Computed values

Within LAK on r2SCAN geometries, an In atom (bonded to 6 O; 3.07 Å from the defect) at an O vacancy holding two H (charge +2; as one H on metal and a hydroxyl; the missing O was bonded to 2 In and 2 Ga; nearest metals Ga at 1.8 Å, In at 2.0 Å, Ga at 2.4 Å, In at 2.6 Å and In at 3.7 Å) in amorphous InGaZnO4 (cooled at 270 K/ps) (remark: such values missed their lab check, which had only other elements; a learned potential made the glass) is found to have a ¹¹⁵In quadrupolar coupling constant C_Q of 236 MHz.

Within LAK on r2SCAN geometries, an In atom (bonded to 5 O; to 6 O without the defect; 3.70 Å from the defect) at interstitial H (charge -1; as H on metal; nearest metals Ga at 1.6 Å, Ga at 2.0 Å, Zn at 2.6 Å, Zn at 3.1 Å and In at 3.3 Å) in a-In–Ga–Zn–O with cation ratio In:Ga:Zn = 2:1:3 (remark: such values missed their lab check, which had only other elements; a learned potential made the glass; usually not the lowest form at this charge) is found to have a ¹¹⁵In quadrupolar coupling constant C_Q of 260 MHz.

Within r2SCAN, an In atom (bonded to 6 O; 3.95 Å from the defect) at an O vacancy (charge 0; the missing O was bonded to 3 In and 1 Zn; nearest metals Zn at 1.6 Å, In at 2.0 Å, In at 2.2 Å, In at 2.4 Å and In at 3.6 Å) in amorphous In-Ga-Zn oxide (In:Ga:Zn = 5:1:3) (remark: such values missed their lab check, which had only other elements; a learned potential made the glass; it may ionize in a larger cell) is found to have a ¹¹⁵In quadrupolar coupling constant C_Q of 200 MHz and an asymmetry parameter of the nuclear quadrupole interaction of 0.77.

Within HSE06 on r2SCAN geometries, an In atom (bonded to 6 O; 2.72 Å from the defect) at interstitial H (charge -1; as a hydroxyl; nearest metals Zn at 2.4 Å, Zn at 2.5 Å, In at 2.7 Å, Zn at 2.9 Å and Zn at 3.3 Å) in a-In–Ga–Zn–O with cation ratio In:Ga:Zn = 5:1:6 (remark: such values missed their lab check, which had only other elements; a learned potential made the glass; it may ionize in a larger cell; metals trap two of the electrons, and in HSE06 such forms are almost never as stable as charge +1) is found to have a ¹¹⁵In quadrupolar coupling constant C_Q of -152 MHz.

An In atom (bonded to 6 O at 2.17 to 2.45 Å) in a-In–Ga–Zn–O with cation ratio In:Ga:Zn = 10:1:1 (melt-quench model no. 4, without defects) was studied in HSE06 on r2SCAN geometries (remark: such values missed their lab check, which had only other elements; a learned potential made the glass), where its ¹¹⁵In quadrupolar coupling constant C_Q equals -149 MHz.

An In atom (bonded to 5 O; 3.87 Å from the defect) at an O vacancy (charge 0; the missing O was bonded to 2 In and 1 Ga; nearest metals In at 1.7 Å, In at 1.8 Å, Ga at 2.4 Å, In at 3.0 Å and Ga at 3.4 Å) in a-In–Ga–Zn–O with cation ratio In:Ga:Zn = 3:2:1 was studied in LAK on r2SCAN geometries (remark: such values missed their lab check, which had only other elements; a learned potential made the glass), where its ¹¹⁵In quadrupolar coupling constant C_Q equals 166 MHz.

Within r2SCAN with semicore states, an In atom (bonded to 6 O at 2.07 to 2.36 Å) in a-In–Ga–Zn–O with cation ratio In:Ga:Zn = 3:1:1 (melt-quench model no. 2, without defects) (remark: such values missed their lab check, which had only other elements; a learned potential made the glass) is found to have a ¹¹⁵In quadrupolar coupling constant C_Q of 219 MHz.

Within HSE06 on r2SCAN geometries, an In atom (with a share of the trapped electrons; neighbours O at 2.13, 2.13, 2.27, 2.48 and 2.59 Å; nearest metal Zn at 2.86 Å; 4.5 Å from the defect) at interstitial H (charge -1; as a hydroxyl; nearest metals Zn at 2.4 Å, Ga at 2.5 Å, Ga at 2.6 Å, In at 2.8 Å and Ga at 2.8 Å) in amorphous In-Ga-Zn oxide (In:Ga:Zn = 2:1:2) (remark: such values missed their lab check, which had only other elements; a learned potential made the glass; the structure isn't a minimum in HSE06; it may ionize in a larger cell; metals trap two of the electrons, and in HSE06 such forms are almost never as stable as charge +1; includes a lasting rearrangement of the glass; the sign means little, as η is near 1) is found to have a ¹¹⁵In quadrupolar coupling constant C_Q of -209 MHz and an asymmetry parameter of the nuclear quadrupole interaction of 0.96.

Within LAK on r2SCAN geometries, an In atom (bonded to 6 O at 2.07 to 2.37 Å) in amorphous In-Zn oxide (In:Zn = 5:1) (defect-free, quenched sample 2) (remark: such values missed their lab check, which had only other elements; a learned potential made the glass) is found to have a ¹¹⁵In quadrupolar coupling constant C_Q of -162 MHz.

Within HSE06 on r2SCAN geometries, an In atom (bonded to 6 O at 2.12 to 2.43 Å) in a-In–Ga–Zn–O with cation ratio In:Ga:Zn = 4:2:3 (melt-quench model no. 6, without defects) (remark: such values missed their lab check, which had only other elements; a learned potential made the glass; the sign means little, as η is near 1) is found to have a ¹¹⁵In quadrupolar coupling constant C_Q of -161 MHz.

Within HSE06 on r2SCAN geometries, an In atom (bonded to 5 O; to 6 O without the defect; 2.03 Å from the defect) at an O vacancy (charge 0; the missing O was bonded to 2 In and 1 Ga; nearest metals Ga at 1.7 Å, In at 1.9 Å, In at 2.0 Å, Ga at 3.7 Å and In at 3.7 Å) in amorphous In-Ga oxide (In:Ga = 1:1) (remark: such values missed their lab check, which had only other elements; a learned potential made the glass; the structure isn't a minimum in HSE06) is found to have a ¹¹⁵In quadrupolar coupling constant C_Q of 69 MHz.

Within HSE06 on r2SCAN geometries, an In atom (bonded to 5 O; 3.68 Å from the defect) at an O vacancy (charge 0; the missing O was bonded to 4 In; nearest metals In at 1.7 Å, In at 2.1 Å, In at 2.2 Å, In at 2.4 Å and Ga at 3.4 Å) in amorphous In-Ga-Zn oxide (In:Ga:Zn = 3:1:2) (remark: such values missed their lab check, which had only other elements; a learned potential made the glass; includes a lasting rearrangement of the glass) is found to have a ¹¹⁵In quadrupolar coupling constant C_Q of 141 MHz.

An In atom (bonded to 6 O; 2.98 Å from the defect) at interstitial H (charge +1; as a hydroxyl; nearest metals Zn at 2.5 Å, Ga at 2.5 Å, In at 2.6 Å, Ga at 2.7 Å and In at 2.8 Å) in a-In–Ga–Zn–O with cation ratio In:Ga:Zn = 2:1:1 was studied in r2SCAN (remark: such values missed their lab check, which had only other elements; a learned potential made the glass), where its ¹¹⁵In quadrupolar coupling constant C_Q equals 232 MHz and its asymmetry parameter of the nuclear quadrupole interaction equals 0.43.

An In atom (bonded to 5 O at 2.03 to 2.28 Å) in amorphous ternary oxide containing indium and zinc in a mole ratio of 1 to 1 (melt-quench model no. 1, without defects) was studied in LAK on r2SCAN geometries (remark: such values missed their lab check, which had only other elements; a learned potential made the glass; the sign means little, as η is near 1), where its ¹¹⁵In quadrupolar coupling constant C_Q equals -245 MHz.

An In atom (bonded to 4 O; to 5 O without the defect; 2.13 Å from the defect) at an O vacancy (charge 0; the missing O was bonded to 2 In and 2 Zn; nearest metals Zn at 1.7 Å, In at 2.0 Å, In at 2.1 Å, Zn at 2.4 Å and In at 3.2 Å) in amorphous In-Ga-Zn oxide (In:Ga:Zn = 1:1:2) was studied in HSE06 on r2SCAN geometries (remark: such values missed their lab check, which had only other elements; a learned potential made the glass), where its ¹¹⁵In quadrupolar coupling constant C_Q equals -191 MHz.

Within HSE06 on r2SCAN geometries, an In atom (bonded to 5 O; to 4 O without the defect; 3.43 Å from the defect) at interstitial H (charge +1; as a hydroxyl; nearest metals Zn at 2.4 Å, Zn at 2.4 Å, In at 2.7 Å, In at 3.4 Å and Ga at 3.5 Å) in a-In–Ga–Zn–O with cation ratio In:Ga:Zn = 2:2:1 (remark: such values missed their lab check, which had only other elements; a learned potential made the glass; the sign means little, as η is near 1) is found to have a ¹¹⁵In quadrupolar coupling constant C_Q of -360 MHz.

An In atom (bonded to 5 O and 1 H; to 6 O without the defect; 1.81 Å from the defect) at interstitial H (charge -1; as H on metal; nearest metals Zn at 1.8 Å, In at 1.8 Å, In at 2.8 Å, Ga at 2.9 Å and In at 3.0 Å) in a-In–Ga–Zn–O with cation ratio In:Ga:Zn = 4:1:1 was studied in HSE06 on r2SCAN geometries (remark: such values missed their lab check, which had only other elements; a learned potential made the glass; usually not the lowest form at this charge), where its ¹¹⁵In quadrupolar coupling constant C_Q equals 247 MHz.

Within r2SCAN, an In atom (bonded to 6 O; 3.58 Å from the defect) at interstitial H (charge +1; as a hydroxyl; nearest metals In at 2.7 Å, In at 2.8 Å, In at 2.8 Å, In at 3.0 Å and In at 3.0 Å) in amorphous ternary oxide containing indium and gallium in a mole ratio of 3 to 1 (remark: such values missed their lab check, which had only other elements; a learned potential made the glass; includes a lasting rearrangement of the glass; the sign means little, as η is near 1) is found to have a ¹¹⁵In quadrupolar coupling constant C_Q of 204 MHz and an asymmetry parameter of the nuclear quadrupole interaction of 0.91.

Within r2SCAN, an In atom (neighbours O at 2.11, 2.15, 2.20, 2.31 and 2.63 Å; H at 1.75 Å; nearest metal Ga at 3.10 Å; 1.75 Å from the defect) at interstitial H (charge -1; as H on metal; nearest metals In at 1.8 Å, In at 2.0 Å, Ga at 2.8 Å, In at 3.0 Å and In at 3.6 Å) in amorphous ternary oxide containing indium and gallium in a mole ratio of 1 to 2 (remark: such values missed their lab check, which had only other elements; a learned potential made the glass; usually not the lowest form at this charge; includes a lasting rearrangement of the glass; the sign means little, as η is near 1) is found to have a ¹¹⁵In quadrupolar coupling constant C_Q of -368 MHz and an asymmetry parameter of the nuclear quadrupole interaction of 0.95.

An In atom (bonded to 5 O at 2.08 to 2.23 Å) (the lower in coupling of 2 such) in a-In2O3 (melt-quench model no. 2, without defects) was studied in r2SCAN with semicore states (remark: such values missed their lab check, which had only other elements; a learned potential made the glass), where its ¹¹⁵In quadrupolar coupling constant C_Q equals -220 MHz.

Within LAK on r2SCAN geometries, an In atom (bonded to 4 O; to 5 O without the defect; 2.64 Å from the defect) at an O vacancy holding one H (charge +1; as H on metal; the missing O was bonded to 3 In and 1 Zn; nearest metals Zn at 1.8 Å, In at 2.1 Å, In at 2.3 Å, In at 2.6 Å and In at 3.4 Å) in amorphous ternary oxide containing indium and zinc in a mole ratio of 2 to 1 (remark: such values missed their lab check, which had only other elements; a learned potential made the glass) is found to have a ¹¹⁵In quadrupolar coupling constant C_Q of 357 MHz.